Simulation summary

- pair of neutral Tc and Cd atoms in vacuum, lowest-energy state found, μ > 0 for Cd(δ+) polarity: scalar-relativistic r2SCAN dipole moment at a separation of 2.4 Å -0.29 D, dipole moment at a separation of 2.6 Å -0.19 D
- Sc-substituted AlN in the layered hexagonal phase, kept flat, with Sc at 8.33% cation-site occupancy, Al44Sc4N48 SQS supercell, one configuration, coherent with wurtzite (0001) at +3% biaxial strain: r2SCAN+rVV10 (remark: not checked against measurements) energy relative to the wurtzite film 168.9 meV per formula unit